With DFT (PBEsol), we obtain for a (11-20)-oriented surface of trigonal ordered Cd0.5Hg0.5Te (P3m1) (t_film = 9.2 Å) an electron affinity (EA) of 4.0 eV.

Calculations on Se substituting for Cl in a sheet of AlCl3 (under +1% of biaxial strain in its plane, 16.7% Se) with DFT-LDA (remark: doubtful) yield an electron affinity (EA) of 6.4 eV.

Calculations on the (0001) surface of hexagonal-diamond Ge (P63/mmc) (13.2 Å film, hydrogen-capped) with vdW-DF-cx yield an electron affinity (EA) of 4.2 eV.

Calculations on the (10-11) surface of akimotoite (MgSiO3) (R-3) (7.8 Å film) with DFT (PBE) yield an electron affinity (EA) of 2.1 eV.

Calculations on a (010)-oriented surface of orthorhombic GaAl2Sb3 (gallium aluminum antimonide) (Imm2) (t_film = 13.0 Å) with DFT-LDA yield an electron affinity (EA) of 4.2 eV.

Calculations on a (001)-oriented surface of rutile HfO2 (t_film = 11.2 Å) with DFT (PBEsol) yield an electron affinity (EA) of 2.0 eV. Experiment gives HfO2 (phase not stated) an electron affinity of 2.5 eV.

With DFT (PBE), we obtain for a (001)-oriented surface of orthorhombic SrSnO3 (Pnma) (t_film = 11.6 Å) an electron affinity (EA) of 4.7 eV.

With DFT (PBEsol), we obtain for a (11-20)-oriented surface of trigonal InGa2Sb2As (P3m1) (t_film = 6.5 Å) an electron affinity (EA) of 4.6 eV.

With HSEsol, we obtain for a (110) surface slab of CsI (cesium iodide) (~11 Å thick, outermost Cs replaced by Rb) an electron affinity (EA) of 1.8 eV.

Calculations on a (10-10)-oriented surface of hexagonal AlInO3 (aluminum indium oxide) (P63/mmc) (t_film = 5.7 Å) with rev-vdW-DF2 yield an electron affinity (EA) of 4.7 eV.

Calculations on a (110)-oriented surface of beta-CsCl (t_film = 4.9 Å) with DFT (PBEsol) yield an electron affinity (EA) of 1.2 eV.

With revTPSS, we obtain for a (100)-oriented surface of orthorhombic In3NPAs (Imm2) (t_film = 4.0 Å) an electron affinity (EA) of 4.2 eV.

Calculations on a 2D sheet of CdI2-type HfS2 (1-layer) with rVV10 yield an electron affinity (EA) of 5.2 eV.

With optB88-vdW, we obtain for the (100) surface of MgZnF4 (Cmmm) (12.9 Å film) an electron affinity (EA) of 4.8 eV.

With PBE+D3(BJ), we obtain for a sheet of Ga2TeSe (P63mc) (2 layers) (remark: doubtful) an electron affinity (EA) of 3.9 eV.

Calculations on a (11-20)-oriented surface of rhombohedral NaBiS2 (sodium bismuth sulfide) (R-3m) (t_film = 6.0 Å) with HSE06@PBE yield an electron affinity (EA) of 3.8 eV.